Q: What does PBEsol give for adsorbed atomic S on the (111) surface of Ag [Fm-3m] (unreconstructed, with the A step (close-packed, with a square microfacet), on the vicinal (557) surface with terraces 14.1 Å wide, one S per 8.6 Å of step, with S at the step, bonded to 2 Ag of the step's edge and 2 Ag of the step's foot)?
A: The height h above the ideal (unrelaxed) step edge is -0.24 Å, the lateral position relative to the bulk-terminated step edge (lower-terrace side positive) is 1.91 Å and the nearest S–Ag separation is 2.49 Å.

Q: What does PBEsol give for the Au solute atom at the (111) surface of Ni [Fm-3m, cubic] (Au substituting for a surface-layer Ni atom at the foot of the close-packed B-type step (triangular microfacet) on unreconstructed vicinal (332), terrace width 11.3 Å, one Au per 7.3 Å of step)?
A: The height h above the ideal (unrelaxed) step edge is -1.79 Å, the lateral position relative to the bulk-terminated step edge (lower-terrace side positive) is 0.84 Å and the nearest Au–Ni separation is 2.48 Å.

Q: What does PBEsol give for the O adatom on the (111) surface of Pt [Fm-3m, cubic] (unreconstructed (332) vicinal face with 12.8 Å terraces, one oxygen atom per 8.3 Å of close-packed B ledge (triangular microfacet), in an fcc hollow at the ledge, attached to 2 Pt in the terrace and 1 at the ledge's foot)?
A: The height h above the ideal (unrelaxed) step edge is -1.04 Å, the lateral position relative to the bulk-terminated step edge (lower-terrace side positive) is 2.65 Å and the nearest O–Pt separation is 2.01 Å.

Q: What does PBEsol give for the solute Mo on the (111) surface of Cu [Fm-3m] (unreconstructed, with the A step (close-packed, with a square microfacet), on the vicinal (557) surface with terraces 12.4 Å wide, one Mo per 7.6 Å of step, with Mo in place of a top-layer Cu atom at the step's foot)?
A: The height h above the ideal (unrelaxed) step edge is -1.91 Å, the lateral position relative to the bulk-terminated step edge (lower-terrace side positive) is 1.52 Å and the nearest Mo–Cu separation is 2.52 Å.